First-principles data

Calculations on ScCoC2 (Amm2, orthorhombic) with DFT-r2SCAN yield a heat of formation of -0.35 eV/atom.

Calculations on TlPbMnCl6 (P1) with r2SCAN+U+rVV10 yield an effective density of states for holes at T = 300 K of 4.6e+20 cm⁻³, a valence-band separation Ev1 − Ev2 within the VBM spin channel of 0.20 eV and an absolute energy difference between the majority- and minority-spin VBMs of 0.21 eV.

With r2SCAN+rVV10, we obtain for C2H8NNaO6P2 (P-1) a band gap pressure coefficient of 118 meV/GPa, a calculated band gap volume deformation potential of -3.07 eV, a calculated derivative of the smallest direct gap with respect to ln V of -2.65 eV and a K of 26.0 GPa.

With DFT-r2SCAN, we obtain for CaPt2Al3 (C2/m, monoclinic) an unscreened intraband plasma energy of 4.20 eV, a minimum unscreened plasma energy over polarizations of 2.76 eV, a lowest plasmon energy of 15.31 eV, a LSPR quality factor −ε′/ε″ (λ = 633 nm) of 1.2, a solar absorptance αs (opaque) of 29 % and a visible light transmittance of a 10 nm film of 39 %.

With r2SCAN shifted to the HSE06 gap, we obtain for SrCaGe (Pnma, orthorhombic) a static refractive index n(0) of 3.54, a high-frequency dielectric constant ε∞ of 12.5, a n at 589 nm of 4.33, a Δn(λ → ∞) of 0.023, an optical anisotropy Δn (589 nm) of 0.627 and a direct-transition absorption onset at α = 1 × 10⁴ cm⁻¹ of 0.91 eV.

With DFT-r2SCAN, we obtain for La4RuPd (C2/c, monoclinic) a Drude plasma frequency of 2.75 eV, a root-mean-square Fermi velocity of 2.90 ×10⁵ m/s, a ρλ of 20.0 ×10⁻¹⁶ Ω m², a minimum unscreened plasma frequency of 2.21 eV, a largest intraband plasma frequency of 3.11 eV and a product of resistivity and electron mean free path along the most favourable axis of 15.9 ×10⁻¹⁶ Ω m².

With DFT-r2SCAN, we obtain for Ta3Nb4 (I4/mmm, tetragonal) a shear modulus G of 44.6 GPa, a Young modulus of 124 GPa, a Poisson's ratio (μ) of 0.39, a theoretical density of 12 g/cm3, a K of 187 GPa and a universal anisotropy of 0.21.

With DFT-r2SCAN, we obtain for HfTiRh2Bi2 (Pm, monoclinic) a C44 of 48.1 GPa, a C55 of 48.9 GPa, a C66 of 52.2 GPa, a C15 of 0.3 GPa, a C25 of -0.2 GPa and a C35 of -0.1 GPa.

Calculations on Mg2TaNbN4 (P2/m) with DFT-r2SCAN yield a DOS(EF) (with SOC) of 0.28 per eV per atom and a cohesive energy with SOC of 5.80 eV/atom.

With r2SCAN shifted to the HSE06 gap, we obtain for K2BiInO4 (P2/m, monoclinic) a n(589 nm, E ⊥ ab) of 2.07, a n (E ∥ b, λ = 589 nm) of 2.19 and a RI at 589 nm (along a) of 2.25.

With DFT-r2SCAN, we obtain for ZrPd12Sn3 (P4/mmm, tetragonal) a heat of formation of -0.59 eV/atom.

With DFT-r2SCAN, we obtain for Ni2IrInB (P4/mmm, tetragonal) a small-sphere absorption in water over the 400–700 nm range of 21 μm²/μm³ and a small-sphere absorption in water over the 700–1350 nm range of 5.4 μm²/μm³.

With DFT-r2SCAN, we obtain for LaEu2B2N4 (Immm, orthorhombic) a heat of formation of -1.34 eV/atom.

With DFT-r2SCAN, we obtain for Mn6CoRu5 (Immm, orthorhombic) an average Bader volume of Mn of 10.2 Å^3, an average Bader volume of Co of 12.8 Å^3 and an average Bader volume of Ru of 16.8 Å^3.

With DFT-r2SCAN, we obtain for BaAu2Al (Pnma, orthorhombic) a DOS(EF) (with SOC) of 0.43 per eV per atom.

Calculations on Y2Fe2CP2 (C2/m) with DFT-r2SCAN yield an average Bader volume of Y of 14.5 Å^3, an average Bader volume of Fe of 11.4 Å^3, an average Bader volume of C of 13.4 Å^3 and an average Bader volume of P of 21.2 Å^3.